Computed values

vdW-DF3-opt2 gives cubic perovskite PbGeO<sub>3</sub> a density of electronic states g(E) within roughly 0.4 eV on either side of the Fermi level of 0.225 states/eV per atom, a Hill shear modulus of 107.3 GPa, a polycrystalline Young's modulus (Hill) of 265.8 GPa, a second-order elastic constant C<sub>11</sub> of 267.2 GPa, a second-order elastic constant C<sub>12</sub> of 120.0 GPa and a second-order elastic constant C<sub>44</sub> of 138.2 GPa. HSE06+D3 predicts that monoclinic Te<sub>2</sub>O<sub>2</sub>SeS in Pm has a theoretical energy gap of 2.29 eV. r2SCAN+D4 predicts that a substitutional C impurity at the N site (next to 1 Al) in trigonal In<sub>3</sub>AlN<sub>3</sub>P in P3m1 (1 in 12) has a substitution energy of 2.44 eV. HSE predicts that LuTeH in P-6m2 has a V/N of 18.4 Å^3/atom. HSE predicts that a neutral Al interstitial in tetragonal LiAgAl<sub>2</sub>S<sub>4</sub> in I-4 (32-atom cell, from the pure elements) (remark: doubtful: it includes the strain energy of another functional's geometry) has a formation energy of 4.25 eV. r²SCAN predicts that tetragonal Pd<sub>2</sub>Cu (110) in I4/mmm (9.6 Å film) has a theoretical energy gap of 0.00 eV. GGA-PBEsol gives Ti3Ni in P63/mmc (remark: doubtful: the cell and its end members may not have kept one structure) a ΔE<sub>mix</sub> vs. P63/mmc Ti and P63/mmc Ni of -96.66 meV atom⁻¹. r²SCAN predicts that EuI2 in Pbca has a magnetic moment of 2.33 μB per atom. WC gives a neutral vacant Si site (site 3 of 5) in orthorhombic SnSi<sub>5</sub> in Cmc2<sub>1</sub> (36-atom cell, Sn-rich) (remark: doubtful: it includes the strain energy of another functional's geometry) a formation energy of 2.89 eV. GAM gives the (010) surface of MoAs2 in C2/m (4.9 Å film) an electron work function of 4.49 eV. EAM (force field) predicts that monoclinic Fe<sub>2</sub>Pt<sub>2</sub>Ni<sub>5</sub> in C2/m has a lowest ω<sub>opt</sub>(Γ) (< 0 if imaginary) of 65.30 cm⁻¹. r2SCAN+rVV10 gives the (100) surface of LaRuNiGa2 in P4/nmm (6.5 Å film) a theoretical energy gap of 0.00 eV. GGA-PBEsol gives Fe substituting for Ni in NiZnGa in P42/mmc (25% Fe) a density of electronic states g(E) within roughly 0.4 eV on either side of the Fermi level of 0.438 states/eV per atom. HSE predicts that a neutral Al interstitial in tetragonal HfPt<sub>5</sub>Al in P4/mmm (28-atom cell) has a density of electronic states g(E) within roughly 0.4 eV on either side of the Fermi level of 0.088 states/eV per atom. SG4 predicts that a substitutional C impurity at the B site (site 2 of 6) in monoclinic Na<sub>3</sub>B<sub>20</sub> in P2/m (1 in 40) (remark: doubtful: it includes the strain energy of another functional's geometry) has a substitution energy of -0.76 eV. r2SCAN+SOC predicts that a neutral vacant In site in hexagonal IrZnIn<sub>2</sub> in P6<sub>3</sub>/mmc (32-atom cell) has a density of electronic states g(E) within roughly 0.4 eV on either side of the Fermi level of 0.314 states/eV per atom. SCAN gives a neutral vacant Ge site (next to 2 Ge and 2 Si) in orthorhombic SiGe in Imm2 (32-atom cell, Ge-rich) (remark: doubtful: it includes the strain energy of another functional's geometry) a formation energy of 3.21 eV. r2SCAN-L predicts that RbKCdO2 in I4mm has a theoretical energy gap of 1.75 eV. PET-OMat-S (machine-learned potential) predicts that a substitutional In impurity at the Zn site in cubic RuZn<sub>6</sub> in Fm-3m (1 in 24) has a substitution energy of 0.78 eV. r²SCAN gives neutral interstitial H in tetragonal YW<sub>4</sub>O<sub>12</sub> in I4/mmm (34-atom cell) (remark: doubtful: a missing or small moment may come from starting with too little spin, or none) a density of electronic states g(E) within roughly 0.4 eV on either side of the Fermi level of 0.257 states/eV per atom. vdW-DF-cx predicts that the (101) surface of CuInSn in P42/mmc (10.9 Å film) has an electron work function of 4.08 eV. HSE predicts that orthorhombic V<sub>2</sub>Rh<sub>3</sub> (001) in Immm (6.9 Å film) has a theoretical energy gap of 0.00 eV. HSE predicts that trigonal Zn<sub>6</sub>S<sub>5</sub>Se (10-10) in P31m (11.4 Å film) has a theoretical energy gap of 3.51 eV. HSE predicts that rock salt HgS has a density of electronic states g(E) within roughly 0.4 eV on either side of the Fermi level of 0.301 states/eV per atom.